DFT results

We ran DFT (LDA) on the point defect S(As) (site 1 of 2) in CaAsSe3 in P1, No. 1 (1 in 6) (remark: doubtful: it includes the strain energy of another functional's geometry) and found that its substitution energy is 0.68 eV.
We ran DFT (r2SCAN) on the point defect Ag(Zn) in Sc4Co3Zn in P4/mmm, No. 123 (1 in 4) (remark: doubtful) and found that its substitution energy is 0.18 eV.
We ran DFT (r2SCAN) on Ti substituting for Ir in IrO2 in Pa-3 (1 in 16) and found that its substitution energy is -6.68 eV.
When Cd substituting for Al in Ta2AlC MAX phase in P63/mmc (1 in 8) is calculated with hybrid DFT (HSE06), the substitution energy is 1.11 eV.
When the point defect Si(As) (site 2 of 2) in Cs2As3 in Fmmm, No. 69 (1 in 18) is calculated with r2SCAN+rVV10 (remark: doubtful: it includes the strain energy of another functional's geometry), the substitution energy is 0.97 eV.
When Zr substituting for V (site 1 of 4) in CaV4O10 in Pm (1 in 8) is calculated with DFT (PBEsol), the substitution energy is -1.95 eV.
We ran DFT (r2SCAN) on Bi substituting for Y (next to 1 C, 2 P and 3 S) in Y8CP3S4 in R-3m (1 in 16) and found that its substitution energy is 4.32 eV.
When the point defect Cu(Co) in SrVCoP2 in I-4m2, No. 119 (1 in 5) is calculated with hybrid DFT (HSE06) (remark: doubtful), the substitution energy is -0.17 eV.
When the point defect Si(As) (site 1 of 4) in anorpiment (As2S3) (1 in 16) is calculated with rVV10, the substitution energy is 0.12 eV.
When the point defect Cd(Au) in PdAuSn in I4mm, No. 107 (1 in 9) is calculated with hybrid DFT (HSE06), the substitution energy is -0.02 eV.
We ran vdW-DF-C09 on Hf substituting for Bi in Na2InBiI6 in R3 (1 in 4) (remark: doubtful: it includes the strain energy of another functional's geometry) and found that its substitution energy is -1.01 eV.
We ran DFT (LDA) on the point defect Al(Ge) in ordered Sn0.25Ge0.75Te in R3m, No. 160 (1 in 12) (remark: doubtful: it includes the strain energy of another functional's geometry) and found that its substitution energy is -0.12 eV.
We ran DFT (r2SCAN) on the point defect Ru(Ta) (site 1 of 3) in TaSe2 in P-6m2, No. 187 (1 in 16) (remark: doubtful: it includes the strain energy of another functional's geometry) and found that its substitution energy is 0.67 eV.
We ran PET-OMat-S+D3(BJ) (machine-learned potential) on the point defect Cs(K) in RbKMg2H6 in P4/mmm, No. 123 (1 in 4) and found that its substitution energy is 0.49 eV.
We ran hybrid DFT (HSE06) on the point defect Sr(Ba) (site 2 of 2) in Ba3Fe2AlO9 in P-3m1, No. 164 (1 in 9) (remark: doubtful: it includes the strain energy of another functional's geometry) and found that its substitution energy is -1.00 eV.
When the point defect Pb(Al) (site 1 of 3) in Hf2CoAl8 in Cmmm, No. 65 (1 in 24) is calculated with SOGGA (remark: doubtful: it includes the strain energy of another functional's geometry), the substitution energy is 1.74 eV.
We ran MACE-MPA-0 (machine-learned potential) on hafnium-site vanadium (next to 5 Hf, 4 Rh and 4 Zr) in ordered Hf1.5Zr0.5Rh in P4mm, No. 99 (1 in 12) and found that its substitution energy is 1.16 eV.
We ran DFT (PBEsol) on Se substituting for S (site 4 of 4) in In3GaS4 in Pm (1 in 16) (remark: doubtful: it relaxed to a cell whose proportions differ from the given one's by over 8%) and found that its substitution energy is 0.24 eV.
We ran SevenNet-0 (machine-learned potential) on F substituting for O (site 4 of 8) in HfTiGe2O8 in Cm (1 in 24) and found that its substitution energy is -0.45 eV.
We ran hybrid DFT (HSE06) on the point defect Al(Zn) (site 3 of 3) in SrZn3 in C2/m, No. 12 (1 in 27) and found that its substitution energy is -0.16 eV.
When the point defect Cd(Ti) in Ni3Sn-type Ti3In (1 in 18) is calculated with hybrid DFT (HSE06), the substitution energy is 0.61 eV.
When Bi substituting for Mo in BaMoO3 in P63/mmc (1 in 8) is calculated with hybrid DFT (HSE06) (remark: doubtful: it includes the strain energy of another functional's geometry), the substitution energy is 2.91 eV.
When the point defect Si(Al) (site 2 of 6) in AgCu3Al6 in P3m1, No. 156 (1 in 18) is calculated with hybrid DFT (HSE06), the substitution energy is 0.99 eV.
When Cl substituting for S (site 5 of 6) in HgZn5S6 in P3m1 (1 in 24) is calculated with hybrid DFT (HSE06) (remark: doubtful: it includes the strain energy of another functional's geometry), the substitution energy is 1.43 eV.
When the point defect Ta(Zr) (site 2 of 3) in Zr3TiSb2As2 in P3m1, No. 156 (1 in 12) is calculated with DFT (r2SCAN), the substitution energy is 2.06 eV.
When the point defect Zn(Ge) in LaRh6Ge3As in P-6m2, No. 187 (1 in 9) is calculated with DFT (PBEsol) (remark: doubtful), the substitution energy is 1.14 eV.
We ran SevenNet-0 (machine-learned potential) on the point defect Pt(Co) (14-fold site) in Co5Al6 in C2/m, No. 12 (1 in 15) and found that its substitution energy is -0.69 eV.
We ran hybrid DFT (HSE06) on the point defect Zr(Cu) in delafossite CuAlO2 in R-3m, No. 166 (1 in 16) and found that its substitution energy is 1.11 eV.
When the point defect Cr(Mo) (site 2 of 3) in Mo3VSe3Te5 in P3m1, No. 156 (1 in 9) is calculated with optB88-vdW (remark: doubtful: it includes the strain energy of another functional's geometry), the substitution energy is 0.76 eV.
We ran DFT (LDA) on the point defect Sn(Bi) in Y2BiO2 in I4/mmm, No. 139 (1 in 5) (remark: doubtful: it includes the strain energy of another functional's geometry) and found that its substitution energy is 0.67 eV.
When the point defect Bi(Y) (next to 5 P and 1 Se) in Y4P3Se in I4/mmm, No. 139 (1 in 16) is calculated with r2SCAN+SOC, the substitution energy is 5.01 eV.
We ran DFT (r2SCAN) on S substituting for P in Cd2Si2PAs3 in C2 (1 in 4) and found that its substitution energy is 0.59 eV.